DFT results

Be2SeTe (I-42d); hybrid DFT (HSE06); median optical transition energy 6.561 eV
cubic perovskite TaKO₃, tantalum-site arsenic, 25% As doping; DFT-LDA; median optical transition energy 6.470 eV
TaTl₂RbSe₄ (#121); RS-DDH; median optical transition energy 5.494 eV
Ag3TeS3F (R3m); DFT (PBEsol); median optical transition energy 4.145 eV
W₂ZrO₈ (#12); evGW0@r2SCAN; median optical transition energy 9.230 eV
AgLiCs₂Br₃Cl (#99); M11; median optical transition energy 15.32 eV
BiRh₄P₃S₄ (#146); PBE0; median optical transition energy 4.584 eV
MgSn₂O₃ (#31); DD-RSH-CAM; median optical transition energy 5.351 eV